At the r²SCAN+rVV10 level, C12H14Cl2I4N2Pb (P2_1/c, #14) shows a mean Bader basin volume (N) of 13.6 Å³, a mean Bader basin volume (H) of 5.2 Å³, a mean Bader basin volume (Pb) of 26.3 Å³, a mean Bader basin volume (C) of 11.2 Å³, a mean Bader basin volume (I) of 53.0 Å³ and a mean Bader basin volume (Cl) of 31.8 Å³.
At the DFT (r2SCAN) level, Rh5Ga2P (Pbam, #55) shows a formation energy of -0.65 eV per atom.
According to DFT (r2SCAN), Cs4Mg3F10 (Cmce, #64) has an electron density of states mass of 0.49 m_e, an effective density of conduction states at 300 K of 8.7e+18 per cm³, a distance to the next conduction band of 0.68 eV, a hole mass of 6.7 m_e, a hole density of states mass of 12 m_e and an effective density of valence states at 300 K of 1.1e+21 per cm³.
According to DFT (r2SCAN), CaY2As2 (P4/mbm, #127) has a resistivity times mean free path along worst axis of 134 ×10⁻¹⁶ Ω m².
According to DFT (r2SCAN), YPt2Sn (P63/mmc) has a bulk modulus of 141 GPa.
According to r²SCAN+U shifted to the HSE06 gap, ZnFe3O(PO4)3 (P2_1/m, #11) has an onset of direct absorption at 1 per μm of 3.73 eV, a calculated onset above band gap of 0.46 eV, an onset of direct absorption at 10 per μm of 4.04 eV, a direct absorption at 589 nm of 0.00 per μm and an efficiency of an ideal solar cell 0.5 μm thick by direct absorption of 0.6 %.
At the r²SCAN+rVV10 level, HgInGaTe4 (I-4, #82) shows a formation energy of -0.37 eV per atom.
At the DFT (r2SCAN) level, LiLa2OsO6 (P2_1/c, #14) shows a sizes of spin moments (with spin-orbit coupling, Os) of 1.29 μB.